DFT results

## BiZn₂O₂(PO₄) [Pnma]
r2SCAN meta-GGA results
α_e: 3.53
electron polaron binding energy E_p: 186 meV
polaronic electron mass: 3.0 mₑ
hole–LO-phonon Fröhlich coupling α_h: 4.32
E_b (hole polaron): 230 meV
averaged LO-phonon energy E_LO: 50 meV

## copper indium telluride [I4̄2d]
r2SCAN+rVV10 results
remark: without LO-TO splitting
highest-frequency Γ mode without LO–TO splitting: 176 cm⁻¹